First-principles data

[LDA] Si2CO6 [C2], -1% isotropic strain within the (001) plane: hole eff. mass (directional harmonic avg.) = 2.857 m0, strain energy Es = 1.297 meV per atom, mean biaxial stress (tension positive) = -1.645 GPa
[SevenNet-l3i5 (machine-learned potential)] ZrTaSe2Te2 [P2/m] (remark: doubtful: it relaxed to a cell whose proportions differ from the given one's by over 8%): volume = 29.0 Å^3/atom
[rSCAN] Li5TaO5 [C2/m], -1.6% uniaxial strain along [100] (remark: doubtful): hole eff. mass (directional harmonic avg.) = 1.830 m0
[PBE] CaCN2 [R-3m], +3% shear strain between [0001] and [1-100]: calculated smallest direct gap = 4.324 eV
[PBEsol] cubic perovskite silver tantalate, +4.5% biaxial strain parallel to (001), zero out-of-plane strain: electron band mass = 0.32 m0
[PBEsol] ScAl5N6 [R3]: volume = 11.0 Å^3/atom
[PBEsol] In3Na5O4 [Pm]: D_calc = 3.817 g/cm^3, mean distance to the closest neighbouring atom = 2.199 Å, unit-cell parameter a = 6.002 Å, unit-cell parameter b = 6.303 Å, c = 6.629 Å, β angle of the conventional unit cell = 114.8 degrees
[PBE+D3(BJ)] In2GaAlAs2P2 [Pmm2], +1.5% shear strain between [100] and [010]: calculated smallest direct gap = 1.051 eV
[PET-MAD-S 1.6 (machine-learned potential)] Ga5PAs4 [I-4m2]: C44 = 53.89 GPa, Poisson's ratio (Hill) = 0.235, empirically predicted hardness HV = 6.344 GPa, aggregate compressional wave velocity VP = 4.895 km/s, polycrystalline transverse sound velocity = 2.881 km/s, Debye characteristic temperature from elastic data = 337.8 K
[PBEsol] Ti2ZrMoC4 [C2/m], -1.5% biaxial strain parallel to (001), zero out-of-plane strain: DOS within ~0.2 eV of EF = 0.337 states/eV per atom
[PBEsol] WMo [Cmme], +0.8% isotropic strain within the (001) plane: longest W bond length in the first coordination shell = 2.743 Å, out-of-plane strain normal to (001) = -0.728 %
[r2SCAN0] InAlGa2O6 [Cm], +3.6% [100] uniaxial strain, lateral dimensions fixed: calculated electronic band gap = 4.64 eV
[PBEsol] WRe3 [P4/mmm] (remark: doubtful): Fermi-surface average of vF = 6.396 10⁵ m/s
[HSE06@PBE] Zn2SSe [P3m1], -1.5% isotropic strain within the (0001) plane: calculated smallest direct gap = 2.395 eV
[rev-vdW-DF2] W2Re2SSe7 [P3m1], same cell size and shape as W2Sn2SSe7: DOS within ~0.4 eV of EF = 0.375 states/eV per atom
[PBE+U] RbCa2V3O10 [P4/mmm]: largest local spin magnetic moment μ_spin = 0.000 Bohr magnetons
[MACE-MPA-0 (machine-learned potential)] CdHgSTe [R3m]: bulk elastic modulus = 38 GPa
[PBE+D3(BJ)] AsP2 [C2/m]: shortest distance between arsenic and a neighbouring atom = 2.547 Å
[LAK] InBTeF4 [F-43m], on the lattice of InBSeF4 (remark: doubtful): DOS within ~0.2 eV of EF = 0.029 states/eV per atom
[LDA] ScVAs2Br2 [Pm], +1.5% strain applied along the [010] axis (remark: doubtful): electron band mass = 1.54 m0
[PBEsol] Ag2InSn [P-6m2], +1.5% strain applied along the [0001] axis (remark: doubtful): Fermi-surface average of vF = 9.262 10⁵ m/s
[PBE] SnSiO4 [C2]: volume = 17.6 Å^3/atom
[PBEsol] Hf3ZrO8 [Cmmm] (remark: doubtful): hole eff. mass (directional harmonic avg.) = 0.704 m0
[PBE] Cd4Se3Te [P3m1]: unit-cell parameter a = 4.461 Å, c = 14.57 Å, D_calc = 5.384 g/cm^3, mean distance to the closest neighbouring atom = 2.707 Å, shortest bond length from Se to its first coordination sphere = 2.682 Å, longest Se bond length in the first coordination shell = 2.711 Å